{"formula": "2H-aluminum nitride", "case": "H–Hf complex (H_i–Hf_Al), charge -1, spin 1/2, about C1 symmetry, nucleus: Al with 4 N at 1.88 to 1.95 Å, 3.01 Å from the atom with the most spin", "xc": "r²SCAN on HSE06 geometries", "remark": "the isotropic part lacks core polarization", "²⁷Al isotropic hyperfine coupling constant [MHz]": 5.21, "²⁷Al dipolar hyperfine coupling b (A∥ = a_iso + 2b) [MHz]": 8.98}